{"formula": "C₄H₈N₂OS", "sg": "P2₁/c, monoclinic", "xc": "rVV10", "remark": "without LO-TO splitting", "highest zone-center phonon frequency [cm-1]": 3393}
{"formula": "CoPtNi4", "sg": "Pm", "xc": "HSE", "remark": "doubtful: it includes the strain energy of another functional's geometry", "formation energy [eV/atom]": -0.20}